Calculated properties

Q: What does r2SCAN meta-GGA give for Ti₉GaAl₂ [#123]?
A: The number of 3p electrons per aluminum atom in filled states is 2.6 and the band center ε_3p − EF of occupied Al states is -2.51 eV.

Task: estimate the r2SCAN meta-GGA result for HfZr2P [Cmcm].
Answer: number of 5d electrons per hafnium atom in filled states 3.0, band center ε_5d − EF of occupied Hf states -1.65 eV, number of 4d electrons per zirconium atom in filled states 3.1, band center ε_4d − EF of occupied Zr states -1.84 eV, number of 3p electrons per phosphorus atom in filled states 3.7 and band center ε_3p − EF of occupied P states -4.13 eV

Task: estimate the r2SCAN meta-GGA result for VPt₆Ga [#123].
Answer: number of 4p electrons per gallium atom in filled states 2.2 and band center ε_4p − EF of occupied Ga states -5.03 eV

Q: What does r2SCAN+rVV10 give for SbSe₂ [#63]?
A: The number of 5s electrons per antimony atom in filled states is 1.9, the band center ε_5s − EF of occupied Sb states is -8.73 eV, the number of 5p electrons per antimony atom in filled states is 2.5, the number of 4p electrons per selenium atom in filled states is 4.3 and the band center ε_4p − EF of occupied Se states is -2.97 eV.

Q: What does r2SCAN+rVV10 give for 1T-CrSe₂?
A: The number of 3d electrons per chromium atom in filled states is 4.8, the band center ε_3d − EF of occupied Cr states is -1.99 eV, the number of 4p electrons per selenium atom in filled states is 4.4 and the band center ε_4p − EF of occupied Se states is -2.67 eV.

Task: estimate the r2SCAN meta-GGA result for La₈AgAl₂ [#71].
Answer: number of 5d electrons per lanthanum atom in filled states 2.3, band center ε_5d − EF of occupied La states -1.19 eV, number of 4f electrons per lanthanum atom in filled states 0.1, band center ε_4f − EF of occupied La states -0.84 eV, number of 4d electrons per silver atom in filled states 9.7 and band center ε_4d − EF of occupied Ag states -4.78 eV

Task: estimate the r2SCAN meta-GGA result for YGaAl [Pnma].
Answer: number of 4d electrons per yttrium atom in filled states 2.2, band center ε_4d − EF of occupied Y states -2.00 eV, number of 4s electrons per gallium atom in filled states 1.0, band center ε_4s − EF of occupied Ga states -6.86 eV, number of 4p electrons per gallium atom in filled states 2.4 and band center ε_4p − EF of occupied Ga states -2.80 eV

Task: estimate the r2SCAN meta-GGA result for VRh6Al [P4/mmm].
Answer: number of 3d electrons per vanadium atom in filled states 3.7, band center ε_3d − EF of occupied V states -2.25 eV, number of 4d electrons per rhodium atom in filled states 8.2, band center ε_4d − EF of occupied Rh states -2.93 eV, number of 3p electrons per aluminum atom in filled states 2.1 and band center ε_3p − EF of occupied Al states -3.96 eV

Task: estimate the r2SCAN meta-GGA result for Ba₂Cu₆P₅ [#139].
Answer: number of 5p electrons per barium atom in filled states 6.0, band center ε_5p − EF of occupied Ba states -13.47 eV, number of 3d electrons per copper atom in filled states 9.7, band center ε_3d − EF of occupied Cu states -3.38 eV, number of 3p electrons per phosphorus atom in filled states 4.3 and band center ε_3p − EF of occupied P states -3.32 eV

Task: estimate the r2SCAN+rVV10 result for C₄H₆F₄Li₂N₂O₁₁S₄ [#2].
Answer: number of 2p electrons per carbon atom in filled states 2.6, occupied C 2p band center relative to the valence band maximum -4.31 eV, number of 2p electrons per nitrogen atom in filled states 4.2, occupied N 2p band center relative to the valence band maximum -2.97 eV, number of 1s electrons per hydrogen atom in filled states 0.7 and occupied H 1s band center relative to the valence band maximum -4.49 eV

Q: What does r2SCAN meta-GGA give for LaNiPdSnSb [#129]?
A: The number of 4d electrons per palladium atom in filled states is 9.4, the band center ε_4d − EF of occupied Pd states is -3.19 eV, the number of 5s electrons per tin atom in filled states is 1.4, the band center ε_5s − EF of occupied Sn states is -7.84 eV, the number of 5p electrons per tin atom in filled states is 2.8 and the band center ε_5p − EF of occupied Sn states is -3.20 eV.

Task: estimate the r2SCAN meta-GGA result for CrFePd₆ [#123].
Answer: number of 3d electrons per chromium atom in filled states 4.8, band center ε_3d − EF of occupied Cr states -1.73 eV, number of 3d electrons per iron atom in filled states 6.3, band center ε_3d − EF of occupied Fe states -4.14 eV, number of 4d electrons per palladium atom in filled states 9.3 and band center ε_4d − EF of occupied Pd states -2.88 eV